DFT results

crystal  system  functional  zero-point energy correction to the adsorption energy before reaction [eV]
SiO₂(101) (α-cristobalite, 4.9 single silanols/nm²)  reaction Zn-O-H* + SiCl4 → Zn-O-SiCl3* + HCl (next cycle's ligand exchange; following O-H* + ZnMe2 → O-ZnMe* + CH4 and then O-ZnMe* + H2O → O-Zn(OH)* + CH4; the grafted Zn is bonded to one O and one OH of the surface), simulation box cross-sectional area: 1.63 nm2  r2SCAN+rVV10  0.01